Within GGA-PBEsol, a neutral Sc vacancy in ScInN2 (P4/mmm) (32-atom cell) is found to have an average nearest-neighbor outward relaxation at the defect site of 0.145 Å and a maximum host-atom displacement of 0.152 Å.